{"compound": "R-3m CdCl2(0001) on R-3m RbYS2(11-20)", "method": "r²SCAN+rVV10 with HSE06 band edges", "valence-band edge of CdCl2 above that of RbYS2 [eV]": -3.44, "conduction-band edge of CdCl2 above that of RbYS2 [eV]": -1.80}
{"compound": "chalcopyrite CuInTe2(110)/rhombohedral GeTe(11-20) heterojunction", "method": "r²SCAN+rVV10 with HSE06 band edges", "valence-band edge of CuInTe2 above that of GeTe [eV]": -0.327, "conduction-band edge of CuInTe2 above that of GeTe [eV]": -0.202}
{"compound": "Ima2 Ca2Al2O5(010) on Ima2 Ca2Ga2O5(010)", "method": "r²SCAN+rVV10 with HSE06 band edges", "valence-band edge of Ca2Al2O5 above that of Ca2Ga2O5 [eV]": 0.122, "conduction-band edge of Ca2Al2O5 above that of Ca2Ga2O5 [eV]": 1.41}
{"compound": "cubic perovskite RbCaF3(110)/chalcopyrite AgAlTe2(110) heterojunction", "method": "r²SCAN+rVV10 with HSE06 band edges", "valence-band edge of RbCaF3 above that of AgAlTe2 [eV]": -5.14, "conduction-band edge of RbCaF3 above that of AgAlTe2 [eV]": 1.61}
{"compound": "cubic K2SiF6(111)/trigonal MgCl2(0001) heterojunction", "method": "r²SCAN+rVV10 with HSE06 band edges", "valence-band edge of K2SiF6 above that of MgCl2 [eV]": -0.673, "conduction-band edge of K2SiF6 above that of MgCl2 [eV]": 2.53}
{"compound": "Pa-3 SrN2O6(110) on Cmcm Sr2Ta2O7(010)", "method": "r²SCAN+rVV10 with HSE06 band edges", "valence-band edge of SrN2O6 above that of Sr2Ta2O7 [eV]": -1.52, "conduction-band edge of SrN2O6 above that of Sr2Ta2O7 [eV]": -0.0915}
{"compound": "cubic KBr(110)/chalcopyrite-type ZnSnSb2(110) heterojunction, fit 2", "method": "r²SCAN+rVV10 with HSE06 band edges", "valence-band edge of KBr above that of ZnSnSb2 [eV]": -3.30, "conduction-band edge of KBr above that of ZnSnSb2 [eV]": 1.86}
{"compound": "F-43m CdS(110) on Fd-3m Ge(100), fit 2", "experimental value": "the interface of Ge with CdS: valence band offset = 1.75 eV (in size), conduction band offset = 0 eV (in size, amorphous Ge on cleaved CdS, photoemission)", "method": "r²SCAN+rVV10 with HSE06 band edges", "valence-band edge of CdS above that of Ge [eV]": -1.83, "conduction-band edge of CdS above that of Ge [eV]": -0.393}
{"compound": "orthorhombic CaTiO3(001)/tetragonal CuInS2(110) heterojunction", "method": "r²SCAN+rVV10 with HSE06 band edges", "valence-band edge of CaTiO3 above that of CuInS2 [eV]": -2.53, "conduction-band edge of CaTiO3 above that of CuInS2 [eV]": 0.211}
{"compound": "TiO2(101) (I41/amd)/trigonal GeO2(10-10) heterojunction", "method": "r²SCAN+rVV10 with HSE06 band edges", "valence-band edge of TiO2 above that of GeO2 [eV]": 0.817, "conduction-band edge of TiO2 above that of GeO2 [eV]": -1.02}
{"compound": "rhombohedral Ga2O3(10-11)/orthorhombic Bi2MoO6(110) heterojunction", "method": "r²SCAN+rVV10 with HSE06 band edges", "valence-band edge of Ga2O3 above that of Bi2MoO6 [eV]": -1.24, "conduction-band edge of Ga2O3 above that of Bi2MoO6 [eV]": 0.352}
{"compound": "Pna21 MgSiN2(010) on P63mc GaN(11-20), fit 2", "method": "r²SCAN+rVV10 with HSE06 band edges", "valence-band edge of MgSiN2 above that of GaN [eV]": -0.885, "conduction-band edge of MgSiN2 above that of GaN [eV]": 1.50}
{"compound": "monoclinic InTaO4(110)/cubic LaAlO3(110) heterojunction", "method": "r²SCAN+rVV10 with HSE06 band edges", "valence-band edge of InTaO4 above that of LaAlO3 [eV]": -0.743, "conduction-band edge of InTaO4 above that of LaAlO3 [eV]": -0.253}
{"compound": "cubic GeTe(110)/ferroelectric orthorhombic HfO2(110) heterojunction", "method": "r²SCAN+rVV10 with HSE06 band edges", "valence-band edge of GeTe above that of HfO2 [eV]": 3.65, "conduction-band edge of GeTe above that of HfO2 [eV]": -2.10}
{"compound": "orthorhombic MoO3(100)/trigonal SrSb2O6(10-12) heterojunction", "method": "r²SCAN+rVV10 with HSE06 band edges", "valence-band edge of MoO3 above that of SrSb2O6 [eV]": -0.865, "conduction-band edge of MoO3 above that of SrSb2O6 [eV]": -2.52}
{"compound": "cubic NaF(100)/cubic ZnS(110) heterojunction", "method": "r²SCAN+rVV10 with HSE06 band edges", "valence-band edge of NaF above that of ZnS [eV]": -3.33, "conduction-band edge of NaF above that of ZnS [eV]": 2.10}